Calculated properties

formula, space group, case, method, result
Al3P2As, P3m1, -, DFT (LDA), "single-crystal elastic constant C13 42.85 GPa; single-crystal elastic constant C33 165.3 GPa; single-crystal elastic constant C44 41.39 GPa; Poisson's ratio (Voigt–Reuss–Hill average) 0.263; theoretical Vickers hardness (H_v, empirical model) 7.106 GPa; longitudinal sound velocity v_l (polycrystalline) 7.099 km s⁻¹"
Al2AsSb, "R3m, #160", -, DFT-PBEsol, "single-crystal elastic constant C13 33.09 GPa; single-crystal elastic constant C33 120.0 GPa; single-crystal elastic constant C44 29.00 GPa; Poisson's ratio (Voigt–Reuss–Hill average) 0.271; theoretical Vickers hardness (H_v, empirical model) 4.968 GPa; longitudinal sound velocity v_l (polycrystalline) 5.119 km s⁻¹"
BaCa2S3, P-3m1, -, DFT-PBEsol, single-crystal elastic constant C13 37.77 GPa; single-crystal elastic constant C33 95.56 GPa; single-crystal elastic constant C44 43.61 GPa
Sn3PtS8, P-3m1, on the lattice of Sn3PtSe8, rVV10, single-crystal elastic constant C13 -0.39 GPa; single-crystal elastic constant C33 1.74 GPa; single-crystal elastic constant C44 6.38 GPa; Poisson's ratio (Voigt–Reuss–Hill average) 0.111
niobium titanium nitride (NbTiN2), "P4/mmm, #123", lattice fixed to that of HfTiN2, rev-vdW-DF2, single-crystal elastic constant C13 112.4 GPa; single-crystal elastic constant C33 542.2 GPa; single-crystal elastic constant C44 116.8 GPa; Poisson's ratio (Voigt–Reuss–Hill average) 0.255; longitudinal sound velocity v_l (polycrystalline) 8.276 km s⁻¹; isotropic aggregate V_S 4.743 km s⁻¹
silver copper aluminum sulfide (AgCuAl2S4), "I-4, #82", -, DFT-PBEsol, single-crystal elastic constant C13 71.41 GPa; single-crystal elastic constant C33 107.2 GPa; single-crystal elastic constant C44 36.49 GPa; Poisson's ratio (Voigt–Reuss–Hill average) 0.348; longitudinal sound velocity v_l (polycrystalline) 5.623 km s⁻¹; isotropic aggregate V_S 2.715 km s⁻¹
In2AlP2As, P3m1, -, PBE+D4, single-crystal elastic constant C13 37.77 GPa; single-crystal elastic constant C33 130.7 GPa; single-crystal elastic constant C44 29.10 GPa
BaI2Li4Se2, "P4/mmm, #123", -, PBE+D3, single-crystal elastic constant C13 13.03 GPa; single-crystal elastic constant C33 32.50 GPa; single-crystal elastic constant C44 5.17 GPa; Poisson's ratio (Voigt–Reuss–Hill average) 0.313; longitudinal sound velocity v_l (polycrystalline) 3.196 km s⁻¹; isotropic aggregate V_S 1.667 km s⁻¹
lanthanum lutetium oxide (LaLuO3), "P3m1, #156", -, DFT-PBEsol, single-crystal elastic constant C13 90.56 GPa; single-crystal elastic constant C33 156.3 GPa; single-crystal elastic constant C44 71.02 GPa; Poisson's ratio (Voigt–Reuss–Hill average) 0.390; longitudinal sound velocity v_l (polycrystalline) 4.609 km s⁻¹; isotropic aggregate V_S 1.957 km s⁻¹
KGaF4, I-4m2, -, DFT (LDA), single-crystal elastic constant C13 24.99 GPa; single-crystal elastic constant C33 49.93 GPa; single-crystal elastic constant C44 21.16 GPa
WP, P-6m2, -, DFT-PBE, single-crystal elastic constant C13 172.5 GPa; single-crystal elastic constant C33 513.9 GPa; single-crystal elastic constant C44 173.9 GPa
AsCsI2Sr2, "P-6m2, #187", -, DFT-PBEsol, single-crystal elastic constant C13 12.48 GPa; single-crystal elastic constant C33 47.89 GPa; single-crystal elastic constant C44 14.53 GPa
LiSbS2, R-3m, -, DFT-PBEsol, single-crystal elastic constant C13 26.83 GPa; single-crystal elastic constant C33 71.56 GPa; single-crystal elastic constant C44 25.84 GPa; Poisson's ratio (Voigt–Reuss–Hill average) 0.247; longitudinal sound velocity v_l (polycrystalline) 4.702 km s⁻¹; isotropic aggregate V_S 2.725 km s⁻¹
In4SSe3, "P3m1, #156", -, DFT (LDA), single-crystal elastic constant C13 14.04 GPa; single-crystal elastic constant C33 38.27 GPa; single-crystal elastic constant C44 8.65 GPa
S3SeTe2Zn6, "P31m, #157", -, DFT-PBE, single-crystal elastic constant C13 30.61 GPa; single-crystal elastic constant C33 112.2 GPa; single-crystal elastic constant C44 22.32 GPa; Poisson's ratio (Voigt–Reuss–Hill average) 0.292; longitudinal sound velocity v_l (polycrystalline) 4.344 km s⁻¹; isotropic aggregate V_S 2.354 km s⁻¹
ScSbSe2Te, R3m, -, DFT (LDA), single-crystal elastic constant C13 19.41 GPa; single-crystal elastic constant C33 54.04 GPa; single-crystal elastic constant C44 19.87 GPa; Poisson's ratio (Voigt–Reuss–Hill average) 0.252
Mg3SSe2, P3m1, -, DFT-PBE, single-crystal elastic constant C13 31.33 GPa; single-crystal elastic constant C33 83.31 GPa; single-crystal elastic constant C44 14.81 GPa; Poisson's ratio (Voigt–Reuss–Hill average) 0.340; longitudinal sound velocity v_l (polycrystalline) 5.012 km s⁻¹; isotropic aggregate V_S 2.468 km s⁻¹
Cd3HgS3Se, "P3m1, #156", -, DFT-PBE, single-crystal elastic constant C13 33.99 GPa; single-crystal elastic constant C33 83.05 GPa; single-crystal elastic constant C44 13.75 GPa
lead magnesium tin telluride (Pb4MgSnTe6), "P-3m1, #164", -, DFT-PBE, single-crystal elastic constant C13 29.91 GPa; single-crystal elastic constant C33 60.95 GPa; single-crystal elastic constant C44 31.67 GPa
TaMoC2, P4/mmm, on the lattice of ZrTaC2, DFT-PBEsol, single-crystal elastic constant C13 93.74 GPa; single-crystal elastic constant C33 484.8 GPa; single-crystal elastic constant C44 142.5 GPa; Poisson's ratio (Voigt–Reuss–Hill average) 0.209; longitudinal sound velocity v_l (polycrystalline) 6.315 km s⁻¹; isotropic aggregate V_S 3.828 km s⁻¹
GeMg2O6Ti, "R3, #146", -, DFT-PBEsol, single-crystal elastic constant C13 92.31 GPa; single-crystal elastic constant C33 275.2 GPa; single-crystal elastic constant C44 81.36 GPa; Poisson's ratio (Voigt–Reuss–Hill average) 0.281; longitudinal sound velocity v_l (polycrystalline) 8.198 km s⁻¹; isotropic aggregate V_S 4.523 km s⁻¹
C2GePb, "P-4m2, #115", -, DFT (LDA), single-crystal elastic constant C13 87.02 GPa; single-crystal elastic constant C33 220.8 GPa; single-crystal elastic constant C44 117.0 GPa; Poisson's ratio (Voigt–Reuss–Hill average) 0.212; longitudinal sound velocity v_l (polycrystalline) 5.484 km s⁻¹; isotropic aggregate V_S 3.317 km s⁻¹
Sn2SeO3, R-3m, -, WC, single-crystal elastic constant C13 45.95 GPa; single-crystal elastic constant C33 151.3 GPa; single-crystal elastic constant C44 42.94 GPa; Poisson's ratio (Voigt–Reuss–Hill average) 0.263; longitudinal sound velocity v_l (polycrystalline) 4.735 km s⁻¹; isotropic aggregate V_S 2.685 km s⁻¹
MoSeTe, P-6m2, -, DFT (LDA), single-crystal elastic constant C13 14.74 GPa; single-crystal elastic constant C33 55.43 GPa; single-crystal elastic constant C44 23.85 GPa; Poisson's ratio (Voigt–Reuss–Hill average) 0.194